Calculations on the gas-phase dissociation InFCl → InCl + F with CCSD(T)//ωB97X-D3(BJ) (remark: not checked against measurements) yield an energy required to break the bond at T = 0 K of 2.65 eV.
With optB88-vdW//rev-vdW-DF2, we obtain for CH3 adsorbed on the (131) surface of C54-phase TiSi2 with mixed Si/Ti termination (lattice parameters a < b < c) (remark: the same calculation in rev-vdW-DF2 missed its lab check on binding energies) a harmonic-oscillator adsorption free energy at 10 Pa, 200 °C of -1.03 eV, a harmonic-oscillator adsorption free energy at 10 Pa, 300 °C of -0.79 eV and a harmonic-oscillator adsorption free energy at 10 Pa, 400 °C of -0.55 eV.
Calculations on adsorbed SiF2CH3 on Si-terminated NbSi2(10-12) with RPBE//rev-vdW-DF2 (remark: the same calculation in rev-vdW-DF2 missed its lab check) yield a reaction energy of formation from gaseous CH4, SiH4, HF and H2 of -2.06 eV.
Calculations on the (Al(Si)–N(O)) defect complex in alpha-quartz silica (space group P3_221) (charge +1, spin 1/2, about C1 symmetry, nucleus: O with 2 Si at 1.59 to 1.63 Å, 2.73 Å from the atom with the most spin) with r²SCAN on HSE06 geometries (remark: in a test radical the isotropic part was over 25% off the all-electron value) yield an isotropic part of the ¹⁷O hyperfine tensor of -6.43 MHz and an anisotropic ¹⁷O hyperfine coupling constant b (A∥ = a + 2b) of -4.60 MHz.
With r²SCAN with HSE06 band edges + a polaron self-interaction correction, we obtain for an Er(Hf) center in HfZrO4 (HZO) (space group P-1) (ordered alloy, under the most favorable growth conditions for the defect, Δμ_Er = -8.1 eV and Δμ_Hf = -9.21 eV relative to the elemental phases) (remark: the guest's 4f shell is frozen; not checked against measurements) a formation energy E_f of the defect with charge 0 for a Fermi level at the top of the valence band of 1.91 eV.
Calculations on the etch step (*Si)2(*SiCl)Si• + SF6(g) → (*Si)2(*SiCl)SiF + SF5(g) (the dangling bond taking F from SF6) on Si(100)-(2×1), with one Cl on each dimer atom (1.18 nm² cell) with rev-vdW-DF2//r²SCAN+rVV10 (remark: not checked against measurements) yield a pre-reaction adsorption energy (negative = favorable) of -0.22 eV, an E(separated products) − E(separated reactants) of -1.58 eV, a reaction energy ΔE_r (free reactants to adsorbed products, desorption excluded) of -1.86 eV and a desorption energy E_des of the volatile product of 0.27 eV.
With DFT-r2SCAN, we obtain for H interstitial defect in a low-density amorphous InGaZnO4 network (4.75 g cm⁻³) (+1 charge, hydroxyl H on an O linked to In at 2.12, 2.40 Å, next O at 1.98 Å from H) (remark: a learned potential made the glass; this method's wavenumbers just missed their lab check) a harmonic O–H stretch wavenumber of 3482 cm-1, a r(O–H) of 0.979 angstrom and a q_Bader(H) of 0.60 e.
With optB88-vdW//rev-vdW-DF2, we obtain for the dissociation of adsorbed NH3 into adsorbed NH2 and H on Ir(111) at an EtCp precoverage of 1.9 nm⁻² (1.61 nm² of surface per periodic cell) (remark: the same calculation in rev-vdW-DF2 missed its lab check on clean surfaces' barriers; any barrier to entering the layer is left out) a transition-state energy relative to the gas-phase reactant of 0.30 eV.
Calculations on cleavage of the GaCl2–Br bond in gas-phase GaCl2Br with B2GP-PLYP-D3(BJ)//ωB97X-D3(BJ) (remark: not checked against measurements) yield an energy required to break the bond at T = 0 K of 3.55 eV.
Calculations on the gas-phase reaction MgMe2 + H2O → MgMe(OH) + CH4 with ωB97M(2)//PBE0-D3(BJ) (remark: not checked against measurements; the reactants first form a complex; the barrier from the reactants' complex may be much higher) yield a one-step barrier height in enthalpy at 298 K with respect to the free reactants of -28.2 kJ/mol.
With PBE0-D3(BJ)//ωB97X-D3(BJ), we obtain for the dissociation of gaseous Co(SiH3)(CO) into Co(SiH3) and CO (remark: not checked against measurements) an energy required to break the bond at T = 0 K of 1.43 eV.
Calculations on the reaction RuCp2 → Ru(C5H5)* + C5H5* (dissociative adsorption) on pristine TiN(100) surface (cell cross-section 1.16 nm² parallel to the surface) with r²SCAN+rVV10 (remark: not checked against measurements) yield an energy of the product relative to the separated reactants of -0.25 eV and an energy change from the separated reactants to the product, at the best site located of -1.84 eV.
Calculations on the aqueous conversion of [Ce(OH)3(H2O)3] (distorted octahedral, doublet) to [Ce(OH)3(H2O)2] (trigonal bipyramidal, doublet) (equation balanced using liquid H2O) with LC-ωPBE-D3(BJ)/SMD//B3LYP-D4 with no outer waters (remark: not checked against measurements) yield a standard Gibbs energy change (ΔG°, 25 °C) of -2.8 kJ/mol.
With optB88-vdW//rev-vdW-DF2, we obtain for the (201) facet of PtSi (platinum silicide) (space group Pnma) (outer planes as cut: Pt/Si/Si/Pt at depths of 0.0/0.3/0.6/0.9 Å, axes: 5.7 × 3.6 × 6.0 Å) (remark: not checked against measurements) a work function φ of 5.10 eV. As measured, PtSi (Pnma) has a work function of 4.97 eV.
Calculations on the gas-phase reaction InH2Br⁻ → InHBr + H⁻ with ωB97M-V//ωB97X-D3(BJ) (remark: not checked against measurements) yield a dissociation energy (T = 0 K) of 3.28 eV.
Calculations on the surface reaction Al(C2H5)(ads) + H(ads) → Al(ads) + C2H6(ads) on Al-terminated RuAl(100) with harmonic transition-state theory on rev-vdW-DF2 (remark: this method missed its lab check on barriers; a lower minimum lies just before the saddle) yield a log10 of the forward reaction rate per site in s⁻¹ at unit coverages and 200 °C of -1.0, a log10 of the forward reaction rate per site in s⁻¹ at unit coverages and 300 °C of 1.5 and a log10 of the forward reaction rate per site in s⁻¹ at unit coverages and 400 °C of 3.3.
With ωB97M-V//ωB97X-D3(BJ), we obtain for the process e⁻ + TiCl3(OAc) → TiCl3 + OAc⁻ (dissociative attachment, gas phase) (remark: not checked against measurements) a thermochemical reaction threshold ΔE(0 K) of 0.67 eV.
With DFT-r2SCAN, we obtain for the D022 Al3Ti(112) / 7.3 O atoms per nm² / D022 Al3Ti(112) junction (sequence from the lowest layer up, close-packed rows parallel, top and bottom leads aligned) (remark: this method missed its lab check; an idealized interface; it has moments that may be an artifact; a lower structure may exist) a W_sep at the weakest cut of 1.67 J/m2.
Calculations on *Mo(CH2CHCH2)2 + *O → *Mo(CH2CHCH2) + *CH2CH(CH2)O on Mo(110) with harmonic transition-state theory on RPBE//rev-vdW-DF2 (remark: only an estimate, as no saddle converged) yield a log10 of the forward reaction rate per site in s⁻¹ at unit coverages and 200 °C of -15.4, a log10 of the forward reaction rate per site in s⁻¹ at unit coverages and 300 °C of -10.5, a log10 of the forward reaction rate per site in s⁻¹ at unit coverages and 400 °C of -7.0 and a log10 of the reverse rate constant in s⁻¹ at 300 °C, per site at unit coverages of 8.8.
Calculations on (Y, Al) co-substituted perovskite SrTiO3 (6 Y on Sr sites and 6 Al on Ti sites per 8 formula units) (one quasi-random cell, stress-free, space group Pm) with HSE06 on r²SCAN+rVV10 geometries (remark: not checked against measurements) yield a calculated band gap E_g of 4.53 eV.
With DFT-r2SCAN, we obtain for amorphous indium-zinc oxide with a cation ratio of In:Zn = 1:1 (remark: a learned potential made the glass) a percentage of 4-coordinated In of 3 %, a percentage of 5-coordinated In of 45 %, a percentage of 6-coordinated In of 52 % and a percentage of 7-coordinated In of 0 %.
Calculations on one bromine atom incorporated substitutionally on the tantalum sublattice 3.7 Å beneath the epsilon-TaN(10-11) surface terminated by nitrogen (Br shifts off the site during geometry optimization) with rev-vdW-DF2 (remark: this method missed its lab check on pure metals; metastable, as a structure with a displaced host atom lies over 1 eV lower) yield a ΔE for host + HBr(g) → host with Br replacing one Ta + ½ H2(g) + Ta(s) of 9.05 eV.
Calculations on the reaction Ru(C2H5)Cp(CO)2* → RuCp(CO)2* + C2H5* on Ru(0001) with harmonic transition-state theory on rev-vdW-DF2 (remark: this method missed its lab check on barriers) yield a 200 °C forward rate constant, log10(k/s⁻¹) of 9.4, a 300 °C forward rate constant, log10(k/s⁻¹) of 10.0, a 400 °C forward rate constant, log10(k/s⁻¹) of 10.5, a log10 of the reverse rate constant in s⁻¹ at 300 °C, per site at unit coverages of -1.4 and a base-10 logarithm of the reactive sticking coefficient at 300 °C of 0.0.
With r²SCAN ΔSCF on HSE06 geometries, we obtain for an O atom (bonded to 2 Al at 1.87 to 1.89 Å and 2 Hf at 2.19 Å; 0.3 Å into the amorphous HfO2 from the interface) in a stack of non-crystalline HfO2 layer over a non-crystalline Al2O3 underlayer (remark: atoms' shifts narrowly missed their lab check; one small model of the interface) an O 1s binding energy shift relative to the average inside the amorphous HfO2 of 0.62 eV.
Calculations on SiCl3OH(ads) → SiCl2OH(ads) + Cl(ads) on Si-terminated tetragonal MoSi2(112) with RPBE//rev-vdW-DF2 (remark: not checked against measurements) yield a ΔE_rxn (species adsorbed separately) of -0.82 eV.
Calculations on the gas-phase reaction LaI3 + H2O → LaI2(OH) + HI with PBE0-D3(BJ) (remark: not checked against measurements; the saddle lies below the separated products; the reactants first form a complex; the barrier from the reactants' complex may be much higher) yield a one-step barrier height in enthalpy at 298 K with respect to the free reactants of -4.6 kJ/mol and a single-step activation entropy from isolated reactants at T = 298 K, p = 1 bar of -125 J/(mol K).
Calculations on D513 Ni2Al3(11-20) with one adsorbed O atom per cell (simulation cell covering 135 Å² of surface) with PBEsol + Boltzmann transport (remark: the same calculation in r2SCAN missed its lab check on pure metals) yield a 1 − p, with p the Fuchs specularity parameter (0 for specular reflection) of 0.387, a resistivity increase due to surface scattering times film thickness, per surface, for thick films, averaged over the direction of current flow of 10.75 μΩ cm nm, a surface-scattering contribution to the resistivity–thickness product per surface, thick-film limit, current along [0001] of 12.71 μΩ cm nm, a surface-scattering contribution to the resistivity–thickness product per surface, thick-film limit, current along [1-100] of 8.79 μΩ cm nm, a diffuse surface scattering cross section per defect of 37.4 Å² and a defect contribution to resistivity times film thickness, relative to the clean surface and normalized to 1 defect/nm² of 10.38 μΩ cm nm.
Calculations on 2H-phase MoS2 (P63/mmc) with 12.5% substitution of Nb for Mo (dopant density 2.3×10²¹ cm⁻³) (layered bulk, periodic dopants (q = 0), undoped r2SCAN+rVV10 cell, w/o SOC) with LAK on r²SCAN+rVV10 geometries (remark: the same calculation in HSE06 missed its lab check) yield a calculated doped-minus-undoped band gap difference using the host-like band edges of -0.140 eV.
With B2GP-PLYP-D3(BJ)//ωB97X-D3(BJ), we obtain for cleavage of the MoF2–O bond in gas-phase MoOF2 (remark: not checked against measurements) an energy required to break the bond at T = 0 K of 6.94 eV.
Calculations on N on C's site next to interstitial H in 4H-SiC (space group P63mc) (on the quasi-cubic site of C, net spin 1 μB at charge +1 and 0 μB at charge 0) with DFT-HSE06 (remark: one charge is never the lowest (negative U); such energies were too low in their lab check) yield a vertical emission energy for radiative electron capture at charge state +1 of 1.79 eV and a vertical excitation energy from the VBM to the defect level, initial charge state +1 of 1.35 eV.
Calculations on a neutral Sn atom on Si's site in H/Si(111) (cell cross-section 1.15 nm² parallel to the surface) with HSE06-D3(BJ)//r²SCAN+rVV10 (remark: r2SCAN+rVV10 missed its lab check) yield a segregation energy from the eighth atomic layer to the top atomic layer (negative if favourable) of 0.13 eV, a segregation energy from the eighth atomic layer to the second atomic layer (negative if favourable) of 0.00 eV, a segregation energy from the eighth atomic layer to the third atomic layer (negative if favourable) of -0.08 eV and a segregation energy from the eighth atomic layer to the fourth atomic layer (negative if favourable) of -0.01 eV.
Calculations on the gas-phase protolysis Co(acac)2 + HCl → Co(acac)Cl + Hacac (Hacac: acetylacetone (enol), acac: acetylacetonate) with r²SCAN-D4//ωB97X-D3(BJ) (remark: the same calculation in ωB97M-V missed its lab check on activation energies; the saddle lies below the separated products) yield a ΔH‡ for the quartet channel at T = 298 K referenced to the isolated reactants of -2.3 kJ/mol.